First-principles data

gas-phase dissociative ionization e⁻ + Me2NNH2 → CH3N(CH2)NH2 + H⁺ + 2 e⁻, parent molecule: 1,1-dimethylhydrazine by ωB97M-V//ωB97X-D3(BJ) -> E_th (thermochemical, 0 K) 17.36 eV
gas-phase dissociative electron attachment e⁻ + MoO2Cl(OiPr) → MoOCl(OiPr) + O⁻ by r²SCAN-D4//ωB97X-D3(BJ) (remark: not checked against measurements) -> E_th (thermochemical, 0 K) 5.17 eV
gas-phase dissociative ionization e⁻ + dioxane → C4H7O2⁺ (SMILES [CH]1COCCO1) + H + 2 e⁻, parent molecule: 1,4-dioxane by CCSD(T)//ωB97X-D3(BJ) -> E_th (thermochemical, 0 K) 10.55 eV
gas-phase DEA reaction VO(OH) + e⁻ → V(OH) + O⁻ by r²SCAN-D4//ωB97X-D3(BJ) (remark: not checked against measurements) -> E_th (thermochemical, 0 K) 4.93 eV
the gas-phase dissociative electron attachment e⁻ + SOF → SF⁻ + O by r²SCAN-D4//ωB97X-D3(BJ) (remark: not checked against measurements) -> E_th (thermochemical, 0 K) 3.48 eV
reaction GeF₂Br(g) + e⁻ → GeF₂⁺(g) + Br(g) + 2e⁻ by CCSD(T)//ωB97X-D3(BJ) (remark: not checked against measurements) -> E_th (thermochemical, 0 K) 12.60 eV
production of OH⁻ plus TaCl₄ by dissociative attachment of a free electron to vapor-phase TaCl₄(OH) by ωB97M-V//ωB97X-D3(BJ) (remark: not checked against measurements) -> E_th (thermochemical, 0 K) 2.57 eV
gas-phase dissociative electron attachment e⁻ + GaH2(OtBu) → GaH2 + OtBu⁻ by B2GP-PLYP-D3(BJ)//ωB97X-D3(BJ) (remark: not checked against measurements) -> E_th (thermochemical, 0 K) 2.36 eV
the gas-phase dissociative ionization e⁻ + WCl5(NCMe) → WCl5⁺ + MeCN + 2 e⁻, NCMe: acetonitrile by r²SCAN-D4//ωB97X-D3(BJ) (remark: not checked against measurements) -> E_th (thermochemical, 0 K) 9.19 eV
gas-phase dissociative electron attachment e⁻ + SiMe(OMe)3 → Si(OMe)3 + CH3⁻ by r²SCAN-D4//ωB97X-D3(BJ) (remark: not checked against measurements) -> E_th (thermochemical, 0 K) 3.93 eV
dissociative attachment of a free electron to AlH₂F (gas phase, products AlHF⁻ and H) by B2GP-PLYP-D3(BJ)//ωB97X-D3(BJ) (remark: not checked against measurements) -> E_th (thermochemical, 0 K) 2.31 eV
the gas-phase dissociative ionization e⁻ + Nb(NtBu)Br2 → NbBr2 + NtBu⁺ (rearranged) + 2 e⁻ by PBE0-D3(BJ)//ωB97X-D3(BJ) (remark: not checked against measurements) -> E_th (thermochemical, 0 K) 11.17 eV
the gas-phase dissociative ionization e⁻ + GaCl(OiPr) → Ga(OiPr) + Cl⁺ + 2 e⁻ by CCSD(T)//ωB97X-D3(BJ) (remark: not checked against measurements) -> E_th (thermochemical, 0 K) 14.99 eV
reaction SiHFClI(g) + e⁻ → SiHFCl⁺(g) + I(g) + 2e⁻ by CCSD(T)//ωB97X-D3(BJ) (remark: not checked against measurements) -> E_th (thermochemical, 0 K) 11.23 eV
dissociative attachment of a free electron to SiF(OH) (gas phase, products Si(OH)⁻ and F) by ωB97M-V//ωB97X-D3(BJ) (remark: not checked against measurements) -> E_th (thermochemical, 0 K) 6.28 eV
gas-phase electron-impact dissociative ionization (SiCl₃)₂O + e⁻ → SiCl₃⁺ + SiCl₃O + 2e⁻, parent molecule: hexachlorodisiloxane by r²SCAN-D4//ωB97X-D3(BJ) (remark: not checked against measurements) -> E_th (thermochemical, 0 K) 13.53 eV